Computed values

Within RPBE, the C54 TiSi2(001)/wurtzite AlN(000-1) (N-terminated) coincidence interface with C at a substitutional Si site (one solute atom per 0.79 nm², matched at 4:9 surface cells, rotated by 0.1°, AlN strained by 2.5% and 1.9%, with a the shortest axis and c the longest) (remark: not checked against measurements; an idealized interface, with no sites tried inside the AlN; a lower, rearranged form isn't counted; the solute relaxes over 1 Å off that site) is found to have a segregation energy from its most stable form, off the lattice sites beside an empty Si site, in bulk TiSi2 (negative if bound) (most stable site) of -1.91 eV.